tetragonal hafnia, under uniaxial strain of -1% in the [110] direction by HSE06+BSE → 589 nm refractive index with excitonic contributions included 2.249 [experimental value: unstrained HfO2 (phase not stated): refractive index = 2.08 (at 600 nm, 298 K)]